LaY$_2$In$_9$ (P4/mmm, no. 123), Sn$_{In}$ center (site 3 of 4), 1 in 18 by HSE06 → N(E) within ~0.4 eV of E$_F$ 0.384 states/eV per atom
(001) AuAlS$_2$ surface (C2/c, no. 15), 8.8 Å film by rev-vdW-DF2 (remark: doubtful: it includes the strain energy of another functional's geometry) → surface energy σ 0.52 J/m²
Zr$_6$RuInSi (P$\bar{6}$, no. 174) by PBEsol → isotropic aggregate V$_P$ 5.044 km s⁻¹, polycrystalline transverse sound velocity 2.600 km s⁻¹, elastic-constant Debye temperature T$_D$ 318.4 K
Pt$_2$Fe$_2$NiSi$_2$ (Cm, no. 8) by SevenNet-0 (machine-learned potential) → V/N 12.8 Å^3/atom